DFT results

SiH(CH3)2-OSiH3 cluster (model of a silylated oxide or low-k film) undergoing Si-O bond scission by water in aqueous solution, 3 further explicit waters, in pure water, direct path with no adduct
functional: ωB97M-V/SMD//B3LYP-D4
remark: this method missed its lab check
Gibbs energy of the reactant complex relative to the separated reactants (25 °C): 23.1 kJ/mol
Gibbs energy of the transition state relative to the separated reactants (Si-O forms, Si-O breaks and 4 H transfers, 25 °C): 120.8 kJ/mol
Gibbs energy of the product complex relative to the separated reactants (25 °C): 30.3 kJ/mol

zinc-blende-structure ZnS(110), clean, etch step CHF3(g) → CHF2 (on 1 S) + F (on 1 Zn) (CHF3 breaking its C-F bond), 1.22 nm² cell
functional: transition-state theory on RPBE//r²SCAN+rVV10
remark: not checked against measurements
log10 of the rate of crossing the barrier in s⁻¹ (from the gas at 1 Torr, per free site, 25 °C): -32.6
log10 of the rate of crossing the barrier in s⁻¹ (from the gas at 1 Torr, per free site, 250 °C): -17.9
log10 of the rate of crossing the barrier in s⁻¹ (from the gas at 1 Torr, per free site, 600 °C): -9.8

V_O + H near the Al2O3/GaN(0001) interface, 1.1 Å into the amorphous Al2O3 from interface 1, the Ga face, (0001), of GaN against Al2O3
functional: hybrid DFT (HSE06)
remark: one site in one model
net spin moment (charge state 0): 1 μB
length of the H atom's shortest bond, to Al (charge state 0): 1.593 Å
intrinsic atomic orbital (IAO) charge of the H atom (charge state 0): -0.22 e
largest Hirshfeld spin of one atom, on Ga (charge state 0): 0.42 μB

amorphous In2O3, O atom (neighbours In at 2.05 Å (which has 6 O), In at 2.13 Å (6 O), In at 2.14 Å (6 O)), defect-free, quenched sample 6, 1 eV broadening, energy scale calibrated to ZnO's measured peak
functional: r²SCAN with a full core hole
remark: not checked against measurements; a learned potential made the glass
peak cross-section of the O K-edge absorption (1st of 2 peaks): 0.85 Mb
peak cross-section of the O K-edge absorption (2nd of 2 peaks): 0.92 Mb

wurtzite AlN, nitrogen-hafnium pair (N(i)–Hf(Al)), charge +1, spin 1/2, about C1 symmetry, nucleus: Al with 4 N at 1.86 to 1.93 Å, 2.35 Å from the atom with the most spin
functional: DD-PBE0 on HSE06 geometries
quadrupole coupling eQVzz/h of ²⁷Al: 12.7 MHz
net spin on the atom (in its Voronoi cell): 0.019 electrons

hydrogenated amorphous silicon carbide (SiC:H) with 42% H (modelled as Si40C44H60), reaction Si-C + H2S → Si-SH + H-C of one molecule with one Si-C bond, at one 1.9 Å bond picked for a low transition state, with the attacked Si bonded to 4 C, and the leaving C to 4 Si at angles of 84°, 104° and 136° to the bond
functional: r²SCAN on r²SCAN+rVV10 geometries
remark: the same calculation in r2SCAN+rVV10 missed its lab check on reaction energies; the glass is a bond-switching model
reaction energy (from the free gas and the empty glass, negative if favourable): 0.99 eV

clean (110) facet of RuO2, ordered monolayer of the alcohol C12H26O (R-OH → RO* + H*, R = dodecyl, H* on a surface anion), 3.4 molecules per nm², 2 per cell
functional: BEEF-vdW on rev-vdW-DF2 geometries
remark: this kind of calculation missed its lab check; r2SCAN+rVV10's magnetism here may be an artefact; such changes were mostly too negative; without spin, though the layer may be magnetic
change in work function on coating: -0.58 eV

CH3C(O)OOH + Si(OH)(CH3)(OSiH3)2 reaction yielding CH3COOH + Si(OH)(OCH3)(OSiH3)2 in water, undissociated molecules at 1 mol/L in pure water, no explicit solvent
functional: ωB97M-V/C-PCM//B3LYP-D4
remark: checked against only a few measurements
Gibbs energy of reaction at 25 °C: -325.2 kJ/mol

tin-doped HfO2 in the polar Pca2_1 phase, Sn on 6.25% of cation sites, clamped to the polar phase's (111) plane at 0% biaxial strain, in its own lowest orientation, one quasi-random Hf30Sn2O64 cell
functional: HSE06 on r²SCAN+rVV10 geometries
remark: not checked against measurements
energy relative to the polar Pca21 film: 0.0 meV per formula unit

clean (100) facet of TiN, ordered monolayer of the phosphonic acid C6H6F9O3P (R-PO(OH)2 → RPO3H* + ½ H2, R = 1H,1H,2H,2H-perfluorohexyl), 2.8 molecules per nm², 1 per cell
functional: rev-vdW-DF2
remark: this kind of calculation missed its lab check; such changes were mostly too negative
change in work function on coating: 0.50 eV

perovskite SrZrO3 with 1 La for Sr and 1 N for O in 8 formula units, lowest arrangement found, stress-free, space group Pm, pseudocubic axes a ≤ b ≤ c
functional: PBEsol on r²SCAN+rVV10 geometries
remark: not checked against measurements
mean Born effective charge of N along a: -2.47 e
mean Born effective charge of N along b: -2.88 e
mean Born effective charge of N along c: -5.32 e

amorphous mixed oxide of indium, gallium and zinc in the atomic proportions 1:1:2, O atom (bonded to 2 Ga and 1 Zn; 2.85 Å from the defect) at an O vacancy holding one H (charge -1; as H on metal; the missing O was bonded to 2 Ga and 1 Zn; nearest metals Ga at 1.5 Å, Ga at 1.7 Å, Zn at 2.1 Å, Zn at 3.2 Å and Zn at 3.4 Å)
functional: HSE06 on r²SCAN geometries
remark: such values missed their lab check; a learned potential made the glass; metals trap two of the electrons, and in HSE06 such forms are almost never as stable as charge +1
quadrupole coupling C_Q of ¹⁷O: 5.83 MHz

amorphous mixed oxide of indium, gallium and zinc in the atomic proportions 2:1:2, O atom (bonded to 1 In, 1 Ga and 1 Zn; 3.58 Å from the defect) at an O vacancy (charge 0; the missing O was bonded to 2 In and 1 Ga; nearest metals In at 1.5 Å, In at 2.0 Å, Ga at 2.1 Å, Ga at 3.2 Å and Zn at 3.4 Å)
functional: DFT (r2SCAN)
remark: such values missed their lab check; a learned potential made the glass
quadrupole coupling C_Q of ¹⁷O: -3.60 MHz
field-gradient asymmetry η: 0.52

monoclinic ZrO2 in P21/c, Sb on Zr's site, net spin 1 μB at charge 0 and 0 μB at charge -1
functional: HSE06 + one-dimensional multiphonon theory
remark: one charge is never the lowest (negative U); the host also self-traps holes; other routes probably dominate; such values missed their lab check badly, and real capture can be far faster
direct multiphonon capture cross-section at 300 K (hole capture at charge -1): 6e-22 cm²
direct multiphonon capture cross-section at 150 K (hole capture at charge -1): 1.7e-22 cm²
direct multiphonon capture cross-section at 450 K (hole capture at charge -1): 3.7e-21 cm²
direct multiphonon capture coefficient at 300 K (hole capture at charge -1): 3.9e-15 cm³/s
activation energy of the capture cross-section near 300 K (hole capture at charge -1): 0.09 eV

HfN in Fm-3m, Be on N's site
functional: PBEsol on r²SCAN geometries
remark: not checked against measurements
solution energy (against bulk Be and N2): 4.76 eV

NiAl in Pm-3m, Cl-O pair (Cl on Ni's site and O off-centre on a vacant Ni site), CsCl type structure, 108-site supercell, 3.03 Å apart, on lattice sites 2.86 Å apart, sharing no host neighbours, O beside 4 Al and 1 Ni
functional: DFT (r2SCAN)
change in the relaxation volume on pairing: 1.7 Å³
largest displacement of a host atom: 0.24 Å
Bader charge of Cl: -1.21 e
shortest Cl-Al distance: 2.31 Å
displacement of Cl off the lattice site: 0.94 Å
Bader charge of O: -1.70 e

the aqueous cleavage of the Hf-O bond of Hf(OH)3-OHf(OH)3 (a cluster model of HfO2) by H3PO4, 4 further explicit waters, etchant at 1 mol/L, a path on which the metal first binds the new group
functional: ωB97M-V/C-PCM//B3LYP-D4
remark: this method missed its lab check; the metal has fewer neighbors than in many solids, so may react far more easily than its film; the metal may hold too few waters; ωB97M-V's barriers on metals are below measured ones; forms with a further bridge, which can be much lower, were left out
Gibbs energy barrier at 25 °C (largest rise from the reactants or any minimum reached first): 59.6 kJ/mol
log10 of the Eyring rate per bond in s⁻¹ (25 °C, 1 mol/L of etchant): 2.4

aqueous conversion of [Cr(NH3)(H2O)5]²⁺ (octahedral, quintet) to [Cr(NH3)(H2O)4]²⁺ (square pyramidal, quintet), balanced by liquid water
functional: ωB97M-V/SMD//B3LYP-D4 with no outer waters
remark: not checked against measurements
standard Gibbs energy change at 25 °C: 2.8 kJ/mol

one monolayer of Si2STe in the SnS structure type, oriented with Si,S above and Si,Te below, in a form with the polar displacement along the diagonal, on its own relaxed lattice
functional: DFT (r2SCAN)
remark: not checked against measurements; the gap closes away from the polar form, so it's sensitive to the k-mesh
energy relative to the polar form: 137.30 meV per 4-atom cell

cubic AlRu in No. 221, germanium diffusing by the vacancy mechanism, starting from Ge on Ru's site and a vacancy of Ru, whose lowest pair has Ge moved to Al's site
functional: RPBE on r²SCAN geometries
remark: not checked against measurements; an upper bound; activation energies built on it missed their lab check
migration barrier (in all three dimensions): 2.16 eV
top of the highest hop in which the guest moves (above the lowest guest-vacancy pair): 1.60 eV

O-deficient, Gd-doped monoclinic HfO2 (P21/c), 6.25% of cation sites holding Gd and 1.56% of O sites empty for charge neutrality, clamped to the polar phase's (001) plane at -1% biaxial strain, in its own lowest orientation, one quasi-random Hf30Gd2O63 cell
functional: DFT-PBEsol
remark: not checked against measurements
energy relative to the polar Pca21 film: -32.8 meV per formula unit

Mo substituting for Al at the coincidence interface of Al3Sc(111) with N-terminated WC-type TaN(0001), one solute atom per 0.87 nm², matched at 1:4 surface cells, rotated by 0°, TaN strained by -1.6% and -1.6%
functional: DFT (r2SCAN)
remark: not checked against measurements; an idealized interface, with no sites tried inside the TaN; a lower, rearranged form isn't counted
segregation energy from a substitutional site in bulk Al3Sc (negative if bound) (most stable site): -0.22 eV

beta-Ga2O3 in No. 12, lead dopant on a gallium site, charge 0, spin 1/2, on the Ga site with 6 O at a mean 2.00 Å, about Cs symmetry, nucleus: Ga with 6 O at 1.92 to 2.10 Å, 5.49 Å from the atom with the most spin, mean of 2 alike
functional: r²SCAN on HSE06 geometries
remark: this charge is never the stable one; the isotropic part lacks core polarization; in a test radical the isotropic part was over 25% off the all-electron value
isotropic ⁶⁹Ga hyperfine coupling a: 20.3 MHz
axial ⁶⁹Ga hyperfine coupling b (A∥ = a + 2b): 0.17 MHz

aluminum solute at the Σ7 CSL symmetric tilt boundary (321)[-111] in fcc iridium, one solute atom per 0.83 nm²
functional: RPBE
remark: the same calculation in r2SCAN missed its lab check
segregation energy from a substitutional site in bulk Ir (negative if bound) (most stable site): -0.13 eV